Relaxed structures from a DFT study of these cases:
- a regular C-C bond with added H and OH near the interface of SiO2 on the polar faces of 4H-SiC (model 4)
- a regular C-C bond near the interface of SiO2 on the polar faces of 4H-SiC (model 4)

They can include metastable forms and reference structures, such as a clean host or a free molecule. Learned potentials proposed many of the starting structures, and made any amorphous part.

A periodic cell (C92H10O63Si118, charge -1, net moment 1 μB), relaxed in HSE06:
283
Lattice="11.0972 0 0 -0.4268 11.089 0 -0.2095 -0.4619 25.8273" pbc="T T T"
C 8.882 4.116 0.648
C 10.218 9.209 0.562
C 1.648 0.389 0.723
C 9.739 1.118 0.724
C 6.706 1.91 0.688
C 0.762 3.325 0.716
C 7.176 9.957 0.68
C 3.771 2.569 0.838
C 5.922 4.707 0.807
C 2.948 5.529 0.784
C -0.039 6.276 0.769
C 8.051 7.025 0.797
C 5.073 7.731 0.837
C 2.186 8.557 0.775
C 4.181 10.659 0.758
Si 6.319 0.146 1.265
Si 8.448 2.367 1.297
Si 10.594 4.565 1.344
Si 1.685 6.785 1.316
Si 9.774 7.516 1.317
Si 0.807 9.741 1.321
Si 8.922 10.453 1.261
Si 3.352 0.836 1.387
Si 0.352 1.604 1.351
Si 2.481 3.812 1.361
Si 7.628 5.298 1.378
Si 4.649 5.998 1.369
Si 6.776 8.234 1.389
Si 5.449 3.051 1.524
Si 3.845 8.965 1.529
C 6.36 0.124 3.198
C 0.372 1.595 3.236
C 8.478 2.345 3.21
C 10.61 4.554 3.235
C 1.673 6.787 3.224
C 9.774 7.521 3.22
C 0.805 9.723 3.219
C 8.921 10.457 3.181
C 3.365 0.842 3.272
C 2.499 3.808 3.257
C 7.633 5.29 3.264
C 4.667 6.012 3.266
C 6.787 8.253 3.268
C 5.487 3.055 3.355
C 3.821 8.983 3.358
Si 9.759 1.1 3.839
Si -0.043 6.288 3.846
Si 7.214 9.982 3.849
Si 1.652 0.36 3.869
Si 6.79 1.829 3.889
Si 3.77 2.57 3.914
Si 0.792 3.321 3.869
Si 8.912 4.057 3.872
Si 5.936 4.793 3.914
Si 2.943 5.538 3.865
Si 8.072 7.02 3.873
Si 5.099 7.738 3.916
Si 2.086 8.496 3.885
Si 10.194 9.236 3.85
Si 4.242 10.724 3.899
C 9.766 1.099 5.733
C 0.8 3.318 5.749
C 2.947 5.539 5.746
C -0.044 6.281 5.733
C 10.198 9.241 5.737
C 7.218 9.981 5.742
C 1.662 0.365 5.751
C 6.795 1.833 5.774
C 3.791 2.574 5.783
C 8.918 4.052 5.754
C 5.941 4.794 5.784
C 8.07 7.015 5.757
C 5.094 7.75 5.782
C 2.087 8.501 5.759
C 4.243 10.723 5.775
Si 8.073 0.605 6.402
Si 5.086 1.351 6.42
Si 2.083 2.095 6.394
Si 10.194 2.82 6.389
Si 7.221 3.558 6.41
Si 4.226 4.303 6.392
Si 1.234 5.047 6.366
Si 9.349 5.778 6.38
Si 6.365 6.517 6.409
Si 3.377 7.265 6.382
Si 0.379 8.006 6.378
Si 8.493 8.745 6.379
Si 5.52 9.483 6.404
Si 2.527 10.229 6.386
Si -0.473 10.966 6.379
C 1.239 5.049 8.24
C -0.034 -0.115 8.266
C 8.077 0.604 8.293
C 5.092 1.35 8.314
C 2.093 2.108 8.274
C 10.196 2.819 8.283
C 7.226 3.557 8.302
C 4.233 4.3 8.268
C 9.348 5.775 8.265
C 6.356 6.513 8.288
C 3.383 7.267 8.256
C 0.385 8.009 8.264
C 8.496 8.741 8.265
C 5.526 9.482 8.297
C 2.538 10.233 8.267
Si 1.685 0.384 8.884
Si 9.778 1.094 8.934
Si 6.806 1.835 8.945
Si 3.802 2.586 8.919
Si 0.801 3.339 8.897
Si 8.934 4.055 8.932
Si 5.934 4.781 8.914
Si 2.951 5.536 8.861
Si -0.039 6.27 8.873
Si 8.064 7.008 8.885
Si 5.083 7.756 8.912
Si 2.107 8.503 8.87
Si 10.201 9.252 8.882
Si 7.236 9.974 8.933
Si 4.243 10.706 8.935
C 1.707 0.399 10.744
C 2.953 5.535 10.712
C -0.035 6.274 10.738
C 8.059 7.003 10.747
C 2.115 8.504 10.731
C 10.212 9.259 10.747
C 9.785 1.09 10.829
C 6.818 1.83 10.835
C 3.801 2.593 10.805
C 0.792 3.354 10.768
C 8.936 4.06 10.83
C 5.927 4.767 10.797
C 5.085 7.753 10.799
C 7.251 9.972 10.827
C 4.257 10.696 10.831
Si 1.681 6.772 11.322
Si 9.783 7.519 11.31
Si 0.843 9.758 11.319
Si 3.418 0.87 11.438
Si 0.409 1.62 11.39
Si 2.494 3.838 11.393
Si 7.626 5.278 11.415
Si 4.639 6.013 11.385
Si 6.807 8.245 11.416
Si 6.401 0.103 11.48
Si 8.531 2.335 11.502
Si 5.508 3.031 11.459
Si 10.633 4.591 11.491
Si 3.791 8.965 11.466
Si 8.957 10.452 11.521
C 9.762 7.533 13.119
C 0.885 9.822 13.134
C 0.438 1.644 13.219
C 2.371 3.952 13.235
C 1.686 6.792 13.15
C 7.56 5.261 13.293
C 4.607 5.994 13.252
C 6.814 8.231 13.298
C 6.431 0.085 13.379
C 3.538 0.916 13.352
C 8.572 2.341 13.419
C 5.464 2.907 13.38
C 3.78 8.921 13.429
C 10.604 4.652 13.486
C 8.985 10.426 13.54
H 3.115 3.25 13.657
Si 1.713 0.42 13.835
Si 8.124 7.004 13.797
Si 5.816 4.73 13.902
Si 2.883 5.584 13.855
Si 0.009 6.516 13.906
Si 5.129 7.67 13.896
Si 1.913 8.473 13.895
Si 10.394 9.134 13.904
Si 6.886 1.809 14.029
C 4.294 2.104 13.966
Si 0.79 3.337 13.969
Si 8.871 4.118 14.017
Si 4.279 10.655 13.957
Si 9.927 1.12 14.06
Si 7.213 9.914 14.055
H 4.123 2.256 15.029
C 0.407 8.05 15.116
O 1.446 0.262 15.416
O 8.464 6.982 15.405
O 5.642 4.88 15.526
O 2.823 5.54 15.49
O 5.416 7.489 15.508
O 10.286 1.267 15.612
O 0.962 3.062 15.564
O 8.612 4.363 15.64
O 4.305 10.591 15.602
O 7.02 1.901 15.663
O 6.823 9.822 15.682
H 0.389 8.13 16.195
Si 0.845 1.564 16.338
Si 8.476 5.759 16.47
Si 5.622 6.205 16.484
Si 5.51 10.168 16.607
H 2.97 0.976 16.721
O 2.395 1.633 17.111
Si 2.913 5.55 17.1
Si 6.759 1.826 17.258
O 7.059 6.031 17.264
O 9.798 5.786 17.383
O 4.322 6.327 17.442
O 1.46 6.147 17.535
O 6.311 0.318 17.557
O 5.508 2.8 17.562
O 0.098 1.526 17.805
O 4.892 9.185 17.763
O 3.236 4.195 17.909
Si -0.012 6.253 18.219
O 7.986 2.034 18.308
Si 4.473 3.437 18.623
O -0.342 7.805 18.57
O 10.449 10.408 19.22
Si 0.146 0.924 19.26
Si 4.566 9.647 19.297
O 3.941 -0.217 19.414
O 0.042 5.287 19.54
O 3.782 2.37 19.572
O 5.443 4.327 19.615
Si -0.045 8.985 19.636
O 1.555 9.054 19.794
Si 8.469 1.981 19.869
O 10.066 1.761 20.033
O 5.942 9.979 20.022
O 1.565 0.991 20.061
Si 3.177 1.014 20.137
O 2.236 6.505 20.246
O 3.994 8.408 20.182
O 7.91 3.399 20.465
Si 2.505 8.058 20.631
Si 1.072 5.484 20.748
O 7.856 0.782 20.797
Si 6.413 3.917 20.849
O 8.236 9.303 20.98
O 10.55 8.472 21.093
Si 7.026 10.35 21.112
O 1.786 4.18 21.394
O 5.754 2.654 21.602
O 3.619 1.074 21.728
O 8.547 6.766 21.747
Si 9.135 8.271 21.813
O 6.498 5.175 21.867
O 0.381 6.187 22.035
O 2.137 8.222 22.218
Si 4.527 2.162 22.497
O 6.509 10.054 22.625
Si 7.462 6.104 22.753
Si 2.405 4.376 22.893
O 3.723 3.488 22.969
Si 1.379 7.028 23.022
O 2.593 5.951 23.303
O 6.622 7.368 23.41
O 9.188 8.566 23.422
Si 6.229 8.932 23.755
O 5.179 1.557 23.872
O 8.21 5.156 23.884
O 4.626 9.008 23.984
O 1.002 1.435 24.128
O 7.637 2.536 24.062
O 10.098 3.226 24.107
O 1.421 3.947 24.077
O -0.024 10.069 24.094
O 2.967 -0.353 24.164
O 0.335 7.475 24.179
Si 10.379 8.682 24.521
Si 8.633 3.72 24.579
Si 1.474 0.006 24.695
Si 0.458 2.844 24.696
Si 6.247 2.272 24.856
Si 3.458 9.618 24.9
O 7.024 9.457 25.069
O 5.735 3.83 25.236
O 2.447 8.329 25.235
H 9.54 0.667 25.453
H 2.771 5.076 25.521
H -0.246 5.804 25.502
H 7.804 6.559 25.534
H 3.631 2.115 25.573
H 4.802 7.28 25.573

A periodic cell (C92H10O63Si118, charge -2), relaxed in HSE06:
283
Lattice="11.0972 0 0 -0.4268 11.089 0 -0.2095 -0.4619 25.8273" pbc="T T T"
C 8.881 4.117 0.644
C 10.216 9.21 0.56
C 1.647 0.389 0.721
C 9.738 1.118 0.721
C 6.704 1.91 0.683
C 0.76 3.326 0.713
C 7.175 9.957 0.68
C 3.77 2.569 0.835
C 5.92 4.707 0.805
C 2.947 5.529 0.781
C -0.04 6.277 0.766
C 8.049 7.026 0.794
C 5.072 7.731 0.835
C 2.185 8.557 0.774
C 4.18 10.659 0.755
Si 6.317 0.146 1.266
Si 8.446 2.367 1.296
Si 10.592 4.566 1.344
Si 1.683 6.784 1.317
Si 9.773 7.517 1.317
Si 0.807 9.742 1.322
Si 8.921 10.453 1.263
Si 3.351 0.837 1.388
Si 0.351 1.605 1.352
Si 2.48 3.812 1.361
Si 7.626 5.298 1.378
Si 4.648 5.998 1.37
Si 6.775 8.234 1.391
Si 5.447 3.051 1.523
Si 3.844 8.965 1.53
C 6.36 0.125 3.195
C 0.372 1.595 3.233
C 8.477 2.345 3.206
C 10.609 4.554 3.232
C 1.672 6.786 3.222
C 9.774 7.521 3.217
C 0.804 9.723 3.217
C 8.921 10.457 3.179
C 3.364 0.842 3.269
C 2.499 3.808 3.254
C 7.632 5.29 3.261
C 4.666 6.012 3.264
C 6.787 8.253 3.266
C 5.487 3.055 3.351
C 3.821 8.982 3.356
Si 9.758 1.1 3.841
Si -0.044 6.287 3.849
Si 1.651 0.36 3.871
Si 6.79 1.829 3.891
Si 3.769 2.57 3.916
Si 0.791 3.321 3.872
Si 8.911 4.057 3.874
Si 5.936 4.793 3.917
Si 2.943 5.537 3.868
Si 8.072 7.02 3.877
Si 5.099 7.737 3.919
Si 2.085 8.495 3.888
Si 10.194 9.236 3.854
Si 7.214 9.982 3.852
Si 4.242 10.724 3.902
C 1.662 0.364 5.748
C 9.766 1.099 5.731
C 0.8 3.317 5.745
C 2.947 5.538 5.743
C -0.044 6.281 5.731
C 10.198 9.241 5.736
C 7.218 9.981 5.74
C 6.796 1.833 5.771
C 3.792 2.574 5.778
C 8.918 4.052 5.751
C 5.941 4.793 5.781
C 8.071 7.014 5.755
C 5.095 7.749 5.78
C 2.087 8.5 5.756
C 4.243 10.723 5.772
Si 8.073 0.605 6.407
Si 5.087 1.35 6.424
Si 2.084 2.094 6.398
Si 10.193 2.82 6.393
Si 7.222 3.558 6.416
Si 4.227 4.302 6.396
Si 1.235 5.046 6.371
Si 9.35 5.777 6.386
Si 6.365 6.516 6.413
Si 3.376 7.264 6.385
Si 0.379 8.005 6.384
Si 8.493 8.745 6.384
Si 5.519 9.483 6.408
Si 2.527 10.228 6.391
Si -0.473 10.966 6.383
C 1.241 5.046 8.239
C -0.033 -0.116 8.265
C 8.077 0.604 8.292
C 5.095 1.348 8.308
C 2.096 2.106 8.268
C 10.195 2.818 8.277
C 7.228 3.557 8.302
C 4.235 4.298 8.264
C 9.35 5.774 8.266
C 6.357 6.512 8.287
C 3.383 7.267 8.252
C 0.385 8.006 8.264
C 8.496 8.741 8.265
C 5.526 9.482 8.295
C 2.539 10.232 8.265
Si 1.688 0.386 8.891
Si 9.778 1.095 8.94
Si 3.804 2.584 8.927
Si 0.803 3.333 8.903
Si 8.937 4.054 8.942
Si 5.933 4.779 8.923
Si 2.954 5.534 8.869
Si -0.035 6.266 8.884
Si 8.065 7.007 8.891
Si 5.083 7.756 8.916
Si 2.108 8.501 8.877
Si 10.203 9.251 8.887
Si 7.236 9.974 8.938
Si 4.243 10.708 8.942
Si 6.805 1.835 8.954
C 1.709 0.398 10.744
C 2.962 5.534 10.704
C -0.029 6.268 10.743
C 8.061 7.003 10.747
C 2.115 8.502 10.731
C 10.213 9.258 10.748
C 9.783 1.089 10.828
C 6.817 1.833 10.838
C 3.804 2.591 10.794
C 0.793 3.341 10.754
C 8.944 4.062 10.834
C 5.929 4.765 10.798
C 5.087 7.754 10.796
C 7.251 9.973 10.827
C 4.255 10.699 10.832
Si 1.69 6.762 11.335
Si 9.788 7.514 11.315
Si 0.846 9.76 11.324
Si 0.412 1.623 11.391
Si 2.488 3.839 11.437
Si 7.628 5.275 11.42
Si 4.636 6.01 11.386
Si 6.805 8.246 11.417
Si 6.398 0.108 11.483
Si 3.417 0.884 11.455
Si 8.533 2.339 11.505
Si 5.494 3.032 11.478
Si 10.656 4.581 11.515
Si 3.789 8.966 11.465
Si 8.958 10.453 11.523
C 9.759 7.538 13.122
C 0.877 9.834 13.136
C 0.431 1.647 13.216
C 2.304 4.008 13.178
C 4.601 6.001 13.246
C 1.686 6.826 13.156
C 7.553 5.269 13.295
C 6.809 8.236 13.297
C 6.426 0.091 13.382
C 3.534 0.899 13.361
C 8.575 2.347 13.418
C 5.482 2.915 13.392
C 3.778 8.922 13.419
C 10.588 4.653 13.504
C 8.981 10.431 13.535
Si 1.716 0.436 13.829
Si 2.863 5.544 13.821
Si 8.121 7.007 13.793
Si 5.803 4.732 13.893
Si 0.015 6.516 13.903
Si 5.117 7.67 13.888
Si 1.906 8.488 13.897
Si 10.392 9.139 13.902
Si 4.266 10.648 13.941
Si 6.89 1.826 14.015
Si 0.837 3.348 13.95
Si 8.866 4.128 14.02
Si 7.211 9.919 14.049
Si 9.931 1.128 14.052
C 4.239 2.156 14.059
H 3.467 2.898 14.224
H 4.562 1.834 15.053
C 0.4 8.061 15.12
O 1.456 0.286 15.416
O 8.452 6.99 15.406
O 5.638 4.893 15.523
O 2.812 5.555 15.474
O 5.404 7.506 15.506
O 10.275 1.25 15.612
O 0.963 3.053 15.562
O 8.591 4.366 15.648
O 4.304 10.566 15.593
O 7.032 1.897 15.661
O 6.833 9.824 15.683
H 0.375 8.142 16.199
Si 0.818 1.568 16.337
Si 8.458 5.766 16.465
Si 5.609 6.217 16.474
Si 5.511 10.159 16.593
H 2.971 1.077 16.708
Si 2.907 5.548 17.071
O 2.329 1.588 17.198
Si 6.763 1.818 17.248
O 7.044 6.047 17.267
O 9.778 5.796 17.391
O 4.309 6.331 17.439
O 6.301 0.313 17.55
O 1.454 6.138 17.538
O 5.516 2.795 17.566
O 0.045 1.562 17.806
O 4.897 9.183 17.765
O 3.237 4.192 17.887
Si -0.02 6.256 18.205
O 7.98 2.02 18.315
Si 4.473 3.445 18.607
O -0.34 7.811 18.567
Si 0.136 0.941 19.249
O 10.449 10.419 19.211
Si 4.562 9.657 19.288
O 3.936 -0.208 19.408
O 0.03 5.3 19.539
O 3.784 2.386 19.572
O 5.44 4.337 19.608
Si -0.047 8.996 19.624
O 1.551 9.065 19.795
Si 8.463 1.98 19.872
O 5.932 9.992 20.027
O 1.554 1.007 20.057
Si 3.167 1.028 20.116
O 10.058 1.758 20.054
O 2.234 6.514 20.249
O 3.99 8.422 20.183
O 7.904 3.402 20.464
Si 2.502 8.068 20.627
Si 1.064 5.495 20.74
O 7.847 0.79 20.812
Si 6.408 3.924 20.838
O 8.226 9.307 20.979
O 10.545 8.485 21.086
Si 7.017 10.356 21.114
O 1.776 4.19 21.389
O 5.747 2.667 21.602
O 3.61 1.084 21.715
O 8.549 6.771 21.746
Si 9.134 8.279 21.808
O 6.498 5.183 21.859
O 0.376 6.196 22.031
O 2.135 8.23 22.217
Si 4.516 2.167 22.487
O 6.505 10.055 22.629
Si 7.463 6.106 22.748
Si 2.394 4.382 22.887
O 3.71 3.491 22.968
Si 1.375 7.035 23.017
O 2.588 5.956 23.3
O 6.623 7.368 23.41
O 9.187 8.574 23.418
Si 6.228 8.932 23.755
O 5.171 1.563 23.863
O 8.211 5.154 23.877
O 4.624 9.005 23.984
O 1.01 1.44 24.126
O 7.631 2.537 24.058
O 10.092 3.215 24.105
O 1.407 3.956 24.07
O -0.027 10.075 24.093
O 2.967 -0.355 24.162
O 0.332 7.481 24.175
Si 10.376 8.688 24.52
Si 8.63 3.718 24.577
Si 1.475 0.008 24.695
Si 0.456 2.845 24.695
Si 6.239 2.272 24.851
Si 3.457 9.617 24.9
O 7.022 9.454 25.069
O 5.731 3.832 25.232
O 2.445 8.329 25.233
H 9.539 0.666 25.45
H 2.77 5.077 25.519
H -0.247 5.806 25.499
H 7.802 6.561 25.531
H 3.628 2.114 25.57
H 4.802 7.28 25.572
